Calculated properties

Compound  Space group  System  Method  Remark  Result
SiO2/Si(001)  -  Si atom (bonded to 4 Si at 2.35 to 2.54 Å; 4.2 Å from the defect's centre; 6.6 Å into the Si from the other interface) at interstitial H (charge -1; 8.9 Å into the Si from the interface) in a stack  PBEsol ΔSCF on HSE06 geometries  atoms' shifts narrowly missed their lab check; one small model of the interface; the frozen core made Si's shifts 12% too large in test molecules  core-level Si 2p binding-energy shift (relative to the mean line inside the Si without the defect) -0.65 eV; initial-state part of the Si 2p shift (relative to the mean line inside the Si without the defect) -0.56 eV; final-state (screening) part of the Si 2p shift (relative to the mean line inside the Si without the defect) -0.09 eV
diffusion of the interstitial H along the (111) twin boundary in MnP-type NiSi  -  -  GGA-PBEsol  not checked against measurements  migration barrier (along [1-10]) 0.90 eV; migration barrier (in the plane, perpendicular to [1-10]) 0.90 eV; migration barrier in the easiest direction minus the bulk's 0.57 eV; migration barrier in the easiest direction minus the bulk's, plus the segregation energy -0.21 eV
bare (0001)-oriented cobalt surface  -  intact adsorbed MeSO3H, coverage 1.19 per nm²  r2SCAN on r2SCAN+rVV10 geometries  at best metastable, as a reacted form is lower  work function with the adsorbate 5.29 eV
MoN  Pnma  F migration by the interstitial mechanism, in the fastest direction, along [010], under 1 bar each of HF and H2, as if the solution stayed dilute and no compound formed  r2SCAN + harmonic transition-state theory  not checked against measurements; the defect's cell may have distorted, which slightly raises its energy; the small cell strains the saddle, raising its energy  log10 of the permeability in atoms/(m s) (100 °C) -62.3; log10 of the permeability in atoms/(m s) (400 °C) -27.0; log10 of the permeability in atoms/(m s) (800 °C) -10.5
Si-I  -  nitrogen–selenium defect pair (N(Si)–Se(Si)), charge 0, spin 1/2, about C3v symmetry, nucleus: Si with 3 Si at 2.33 to 2.35 Å and 1 Se at 2.42 Å, with the most spin, mean of 3 alike  HSE  the cell is far too small for this state; sensitive to the k-mesh; the isotropic part lacks core polarization  principal ²⁹Si hyperfine value (smallest in size) -6.20 MHz; principal ²⁹Si hyperfine value (middle in size) -6.27 MHz; principal ²⁹Si hyperfine value (largest in size) -24.1 MHz
clean (-111) facet of m-HfO2  -  band of the antisymmetric C-H stretch of CH3 bonded to Si (3 modes per cell) at the reacting site after the step SiMe2(NMe2)2 → SiMe2(NMe2)* + NMe2*, 1.3 nm² cell  r2SCAN+rVV10  the product may have lower forms  mean length of the stretching bonds 1.094 Å; Cartesian force constant between the bond's two atoms (along the bond) 30.1 eV/Å²
a-In-Zn-O (cation ratio In:Zn = 1:1)  -  O atom (bonded to 3 In and 1 Zn; 3.74 Å from the defect) at interstitial H (charge +1; as a hydroxyl; nearest metals Zn at 2.2 Å, In at 2.6 Å, In at 2.7 Å, In at 2.7 Å and In at 2.9 Å)  HSE06 on r2SCAN geometries  such values missed their lab check; a learned potential made the glass  quadrupole coupling C_Q of ¹⁷O -3.29 MHz
cubic ZnS (F-43m) with Ga/(Ga+Zn) = 6.25% (1.6×10²¹ cm⁻³)  -  periodic array of neutral dopants, at the undoped r2SCAN lattice, no spin-orbit coupling  LAK on r2SCAN geometries  not checked against measurements  shift of the valence band edge on doping (aligned at the host's cores) -0.024 eV; spectral weight kept by the valence band edge 98 %; share of the valence band edge on Ga 0.5 %; spin splitting of the valence band edge (minority minus majority) 0.028 eV
bare Mo(110)  -  band of the skeletal bend at O bonded to Al, C and two Mo (mixed with the rock of CH3 bonded to C; one mode per cell) at the reacting site after the step AlMe2(OiPr) → AlMe(OiPr)* + Me*, 1.1 nm² cell  rev-vdW-DF2  such values missed their lab check in r2SCAN+rVV10; the product may have lower forms  harmonic wavenumber 527 cm-1
amorphous SiO2 with an OH coverage of 4.1 nm⁻²  -  etch step (*O)3Si(OH) + HF(g) → (*O)3SiF + H2O(g) (HF replacing OH, with a neighbouring group of the surface as the proton's relay), at a site where one Si atom starts bonded to O at 1.59, O at 1.61, O at 1.64, O at 1.65 Å, 1.45 nm² cell  RPBE//r2SCAN+rVV10  r2SCAN+rVV10 missed its lab check on barriers; one patch of a glass that a learned potential made; one site of one small amorphous model; the surface is metastable, as it has a lower form  reverse barrier (from the adsorbed products) 0.74 eV
gaseous GaFI2  -  name: fluorodiiodogallium  binary-encounter-Bethe (BEB) theory on G0W0 levels//ωB97X-D3(BJ)  not checked against measurements  electron energy at the peak of the ionization cross section 65 eV
gaseous ZnMeEt  -  name: ethyl(methyl)zinc  G0W0@ωB97X-D3(BJ)//ωB97X-D3(BJ)  -  binding energy of occupied level 1 (counted from the highest, with levels of like energy grouped) 9.1 eV
atom of cobalt in place of titanium at the coherent boundary between the (001) face of C54 TiSi2 and the O-terminated (0001) face of α-quartz SiO2  -  one solute atom per 0.59 nm², matched at 1:1 surface cells, rotated by 0.1°, SiO2 strained by -2.9% and -3.4%, with a the shortest axis and c the longest  RPBE  the same calculation in r2SCAN missed its lab check; an idealized interface, with no sites tried inside the SiO2; the conductor would break within itself first; the fracture surfaces are metastable; the bare oxygen-rich face may have a lower form  Rice-Wang change in the work of separation per solute atom (negative if embrittling) (solute on the TiSi2 fracture surface) -0.94 eV
a single Bi adatom at an A step (with a square microfacet) of Ni(111)  -  -  transition-state theory on r2SCAN+rVV10 with RPBE's prefactor  this method missed its lab check on barriers  rate per path of descending the step by a hop (25 °C) 1600 s⁻¹; rate per path of descending the step by a hop (100 °C) 94000 s⁻¹; rate per path of descending the step by a hop (250 °C) 9.6e+06 s⁻¹; rate per path of descending the step by a hop (400 °C) 1.3e+08 s⁻¹
regular Al–O bond, near-interface, Al2SiO5 on GaN(0001)  -  1.4 Å into the amorphous Al2SiO5 from interface 1, the Ga face, (0001), of GaN against Al2SiO5, total charge 0, reaction: Al-O + H2 → Al-H + H-O  r2SCAN + harmonic transition-state theory  one path at one site in one model; the bonds that change differ from those named; only H's modes are counted; no tunnelling; not checked against measurements  kinetic isotope effect on the forward rate, hydrogen over deuterium (at 125 °C) 2.6; kinetic isotope effect on the forward rate, hydrogen over deuterium (at 400 °C) 2.2; kinetic isotope effect on the reverse rate, hydrogen over deuterium (at 125 °C) 4.0; kinetic isotope effect on the reverse rate, hydrogen over deuterium (at 400 °C) 2.4
bilayer of HfSSe (S-Hf-Se from the bottom) in AbC BaC stacking  -  sites lettered from the bottom, anions in capitals  r2SCAN+rVV10  -  interlayer spacing between the facing atomic planes 3.147 Å; interlayer shear mode of rigid layers 12.6 cm-1; interlayer breathing mode of rigid layers 28.4 cm-1
gaseous 4-FC6H4NH2  -  name: 4-fluoroaniline  G0W0@ωB97X-D3(BJ)//ωB97X-D3(BJ)  not checked against measurements  binding energy of occupied level 16 (counted from the highest, with levels of like energy grouped) 20.5 eV; binding energy of occupied level 17 (counted from the highest, with levels of like energy grouped) 23.2 eV; binding energy of occupied level 18 (counted from the highest, with levels of like energy grouped) 23.8 eV; binding energy of occupied level 19 (counted from the highest, with levels of like energy grouped) 26.3 eV; binding energy of occupied level 20 (counted from the highest, with levels of like energy grouped) 28.7 eV; binding energy of occupied level 21 (counted from the highest, with levels of like energy grouped) 37.5 eV
single Zr adatom at a densely packed step edge of Ir(100)  -  -  RPBE  the same calculation in r2SCAN+rVV10 missed its lab check on metal adatoms  adsorption energy at the step's foot, from the free atom (negative if bound) -8.416 eV
calcium- and titanium-codoped wurtzite AlN, with 16.7% and 16.7% of cation sites occupied, respectively  -  (0001) film at +1% biaxial strain, one quasi-random Al32Ca8Ti8N48 cell, lowest unconstrained path found for polarization reversal in 48 formula units  GGA-PBEsol  not checked against measurements  switching barrier 45.4 meV per formula unit
C-type Y2O3  -  interstitial tantalum atom (Ta(i)), in the lowest form on its migration path  GGA-PBEsol  the supercell may bias an open shell's anisotropy; not checked against measurements  lowest principal value of the elastic dipole (positive if it expands the crystal) (charge +2, Fermi level at the valence band top) 10.7 eV; middle principal value of the elastic dipole (positive if it expands the crystal) (charge +2, Fermi level at the valence band top) 10.7 eV; highest principal value of the elastic dipole (positive if it expands the crystal) (charge +2, Fermi level at the valence band top) 15.5 eV
a 5-atom Pd cluster on monolayer 1T-SnS2  -  lowest form found, unreacted with the surface  GGA-PBEsol  the same calculation in r2SCAN+rVV10 missed its lab check; rests on an intact structure that is metastable against reacting with the surface; a cluster reacted with the surface in this method; the flat form isn't level  binding energy per atom against isolated adatoms (positive if bound) -0.26 eV; energy to detach one atom as an isolated adatom -0.19 eV; energy per atom relative to the bulk metal 0.83 eV; binding energy per atom against free atoms (positive if bound) 3.62 eV; energy to split into adsorbed clusters of 3 and 2 atoms 0.20 eV
aqueous Si-F bond hydrolysis in the halogen-etched Si model cluster Si(SiH3)3-F  -  2 further explicit waters, in pure water, associative path  LC-ωPBE-D3(BJ)/SMD//B3LYP-D4  this method missed its lab check  Gibbs energy of the reactant complex relative to the separated reactants (25 °C) 20.6 kJ/mol; Gibbs energy of the first transition state relative to the separated reactants (Si-O forms, 25 °C) 77.2 kJ/mol; Gibbs energy of the first intermediate relative to the separated reactants (adduct, 25 °C) 71.2 kJ/mol; Gibbs energy of the second intermediate relative to the separated reactants (adduct, 25 °C) 82.5 kJ/mol; Gibbs energy of the third transition state relative to the separated reactants (Si-F breaks and 2 H transfers, 25 °C) 83.2 kJ/mol; Gibbs energy of the product complex relative to the separated reactants (25 °C) 28.8 kJ/mol
surface step Al(CH3)3(ads) → Al(CH3)2(ads) + CH3(ads) on Al/Ni-terminated NiAl(110) with a preadsorbed PF3 coverage of 3.2 nm⁻²  -  0.94 nm² cell  rev-vdW-DF2  -  Al-C distance in the transition state (breaking bond) 2.77 Å; magnitude of the transition state's imaginary frequency (rigid slab) 53 cm-1; net Bader charge on the adsorbate in the transition state 0.31 e; zero-point correction to the forward barrier -0.01 eV
reaction Ru(EtCp)(dmpd)* → Ru(cyclo[C(CH2CH3)CCHCHCH])(dmpd)* + H* on Ru(10-15) precovered with 1.2 (EtCp) per nm²  -  1.69 nm² cell, dmpd: 2,4-dimethylpentadienyl  harmonic transition-state theory on rev-vdW-DF2  this method missed its lab check on clean surfaces' barriers; may be too fast, as any rise to the separated fragments isn't counted  log10 of the forward rate constant in s⁻¹ (200 °C) 2.7; log10 of the forward rate constant in s⁻¹ (300 °C) 4.4; log10 of the forward rate constant in s⁻¹ (400 °C) 5.6; log10 of the reaction probability per collision from the gas (300 °C, if the layer doesn't block it) 0.0